First-principles data

formula & symmetry & theory & remark & formation enthalpy [eV atom⁻¹] & measured \\
\hline
La2I5Br & Amm2 & HSE06+D3(BJ) & - & -2.2 & - \\
ScOBr (scandium oxide bromide) & Imma & LDA & - & -3.0 & - \\
CuAl$_{3}$P$_{2}$Se$_{2}$ & P$\bar{4}$m2 & GGA-PBEsol & - & -0.6 & - \\
CsAgSiC & Ama2 & r²SCAN & - & 0.6 & - \\
Mn2SnSe4 & P2/m & HSE & - & -0.8 & - \\
KBrF$_{6}$ (potassium hexafluorobromate(V)) & R$\bar{3}$m & r²SCAN & - & -1.6 & - \\
half-Heusler TiIrAs & F-43m & GGA-PBEsol & - & -0.8 & - \\
Cu$_{2}$In$_{2}$Te$_{3}$S & C2 & BEEF-vdW & - & -0.3 & - \\
Sc$_{4}$As$_{3}$Se & Pm$\bar{3}$m & BEEF-vdW & - & -1.4 & - \\
InGa$_{2}$AlP$_{4}$ & P$\bar{4}$2m & r²SCAN & - & -0.5 & - \\
HfSe$_{3}$ (hafnium triselenide) & P2$_{1}$/m & BEEF-vdW & - & -1.0 & - \\
CaAgTeI & R$\bar{3}$m & SCAN & doubtful: it includes the strain energy of another functional's geometry & -1.2 & - \\
Li$_{3}$Au$_{3}$H$_{4}$F$_{2}$ & Cm & r²SCAN & - & -0.9 & - \\
BaZrS$_{3}$ (barium zirconium trisulfide) & Cmmm & r²SCAN & - & -2.1 & - \\
ScNbO$_{4}$ (scandium orthoniobate) & I4$_{1}$/a & GGA-PBEsol & - & -3.1 & - \\
CaPtSi3 & I4mm & GGA-PBEsol & - & -0.7 & - \\
BaSnS$_{3}$ & C2/m & r²SCAN+SOC & - & -1.3 & - \\
HfZrZnGa & I-4m2 & MS-B86bl & - & -0.4 & - \\
Ag$_{2}$InGaSe$_{4}$ & I$\bar{4}$ & GGA-PBEsol & - & -0.4 & - \\
CoCu$_{5}$Al$_{6}$ & C2/m & r²SCAN & - & -0.3 & - \\
PdGeS3 & C2/m & rVV10 & - & -0.5 & - \\
PdP$_{2}$O$_{6}$ & Pmna & MACE-MPA-0 (machine-learned potential) & - & -1.9 & - \\
Co$_{2}$AlGe$_{2}$ & P$\bar{3}$m1 & HSE & - & -0.1 & - \\
CaWO$_{4}$ (calcium tungsten oxide) & I4$_{1}$/a & LDA & doubtful: it includes the strain energy of another functional's geometry & -3.0 & formation enthalpy -1645.2 kJ/mol (single crystal, 298 K) \\